DFT results

(100) InLuO₃ surface (C2/m, no. 12), 17.5 Å thick film by PBE -> CBM depth below vacuum 4.20 eV
(101̄0) ZnMg₂O₃ surface (P3̄m1, no. 164), 10.4 Å thick film by SCAN -> CBM depth below vacuum 3.72 eV
Pb₂SO, 2D sheet by HSEsol -> CBM depth below vacuum 2.72 eV
(112̄0) SnPbSSe surface (R3m, no. 160), 6.4 Å thick film by HSE06@PBE -> CBM depth below vacuum 3.85 eV
lead selenide (Cmcm, no. 63), 2D sheet, 2 layers thick by PBE -> CBM depth below vacuum 3.22 eV [experimental value: PbSe (Fm-3m): electron affinity 4.2 eV]
(100) scandium tantalate surface (I4̄m2, no. 119), 5.9 Å thick film by PBEsol -> CBM depth below vacuum 4.12 eV
ordered GeS₀.₂₅Se₀.₇₅ (Pmc2₁, no. 26), 2D sheet, 2 layers thick by LDA (remark: doubtful) -> CBM depth below vacuum 3.73 eV
(100) ferroelectric orthorhombic zirconia surface, 7.9 Å thick film by PBE0@PBE (remark: doubtful: a label or description may not fit the structure that was computed) -> CBM depth below vacuum 2.66 eV [experimental value: ZrO2 (phase not stated): electron affinity 2.07 eV]
(010) titanium dioxide-II surface, 5.4 Å thick film by LDA -> CBM depth below vacuum 4.97 eV [experimental value: TiO2 (phase not stated): electron affinity 3.9 eV]
(100) ordered AlP₀.₆As₀.₄ surface (Imm2, no. 44), 7.9 Å thick film by PBE -> CBM depth below vacuum 4.29 eV
In3P2As (Imm2), (010) surface, 12.6 Å film by PBEsol -> CBM depth below vacuum 4.25 eV
Ga₃In₃Se₄S₂, 2D sheet by LDA (remark: doubtful) -> CBM depth below vacuum 4.19 eV
β-Ga2Se3 (Cc), (010) surface, 18.0 Å film by r2SCAN+D3(BJ) -> CBM depth below vacuum 4.12 eV
(111) vacancy-ordered double perovskite rubidium hexachlorostannate surface, 11.7 Å thick film by PBE0@PBE -> CBM depth below vacuum 3.45 eV
(112̄0) GaInNAs surface (R3m, no. 160), 5.6 Å thick film by r2SCAN+D3(BJ) -> CBM depth below vacuum 4.60 eV
4H-SnS2 (P63mc), sheet, 4 layers by r2SCAN+D3(BJ) -> CBM depth below vacuum 5.27 eV [experimental value: SnS2 (P-3m1): electron affinity 4.2 eV]